Calculations on the perfect screw dislocation in InP (F-43m) (Burgers vector 1/2⟨110⟩, line along ⟨110⟩, core structure: shuffle set, in the middle of a six-membered ring, dipole array with cores 20 Å apart) with DFT-r2SCAN (remark: the same calculation in HSE06 missed its lab check) yield a highest occupied electronic state referenced to the bulk valence band edge (bulk E_g = 1.03 eV) of 0.16 eV and a lowest unoccupied level relative to the bulk VBM (bulk band gap 1.03 eV) of 0.83 eV.